* first intermediate in the aqueous cleavage of the In-N bond of [In(OH)3-NH2]⁻ (a cluster model of InN in an alkali) by HF2⁻, 3 further explicit waters, etchant at 1 mol/L, a path on which the metal first binds the new group; at this point: with the bond whole and a new group other than water on the metal: B3LYP-D4/C-PCM (remark: continuum solvation is poor at so high a charge) ∠(new bond, bond to LG) 170 °